tetragonal NiZr₂N₂ in I4/mmm, tetragonal by r2SCAN → volume 12 Å³/atom
LiLu2Se3 in Immm by r2SCAN → volume 22 Å³/atom